DFT results

## C15 CaAl2
PBEsol results
electronic density of states near the Fermi level (within about 0.4 eV): 0.518 states/eV per atom

## zirconium disilicide (ZrSi2) in Cmcm, #63, (001)-oriented surface, 7.4 Å slab
PBE results
electronic density of states near the Fermi level (within about 0.2 eV): 0.405 states/eV per atom

## niobia (Nb2O5) in Pmmn, #59, (010)-oriented surface, 19.3 Å slab
PBE results
E_vac − E_VBM: 5.75 eV
observed: Nb2O5 (phase not stated): ionisation energy 7.79 eV

## chromic chloride (CrCl3) in C2/m, #12
rev-vdW-DF2 results
largest single-site spin moment (m_max): 2.842 μ_B
observed: CrCl3 (vacancy-ordered CdCl2 type): ordered moment 3 μB (for Cr)

## calcite-type VBO3 in R-3c, Hf substituting for V, 1 in 8
PBEsol results
electronic density of states near the Fermi level (within about 0.4 eV): 0.395 states/eV per atom
DOS spin polarization near EF: 100 %
total spin magnetic moment of the cell: 15 μ_B
largest single-site spin moment (m_max): 2.051 μ_B

## NaLiSc2Te4 in P4/mmm, #123, neutral Te vacancy (V_Te) (next to 2 Li and 4 Sc), simulation box of 32 atoms
PBE results
average outward breathing displacement of the defect's nearest neighbours: 0.205 Å
maximum host-atom displacement Δr_max: 0.251 Å

## ZrO2 in P42/nmc, (100) surface, 9.0 Å film
PBEsol results
E_vac − E_VBM: 5.15 eV

## CuAl2-type AgIn2
PW91 results
electronic density of states near the Fermi level (within about 0.2 eV): 0.412 states/eV per atom

## lanthanum lutetium oxide (LaLuO3) in P3m1, #156, (11-20)-oriented surface, 5.6 Å slab
PBEsol results
mean nearest-neighbour (NN) spacing: 2.164 Å
film thickness (nucleus to nucleus): 4.511 Å
minimum nearest-neighbour distance: 1.995 Å

## zinc-blende BeS in F-43m, (110) surface, 15.5 Å film
PBE results
surface energy per unit area: 0.62 J/m^2

## wurtzite cadmium(II) telluride(11-20) surface in P63mc, #186, 11.5 Å slab
PBEsol results
mean nearest-neighbour (NN) spacing: 2.777 Å
film thickness (nucleus to nucleus): 9.560 Å
minimum nearest-neighbour distance: 2.743 Å

## GaAl5N6 in R3, #146, neutral Ga on the Al site (Ga_Al) (site 3 of 3), 48-atom supercell, referenced to the pure elements
revPBE+D3(BJ) results
remark: doubtful: it includes the strain energy of another functional's geometry
ΔEf: 1.84 eV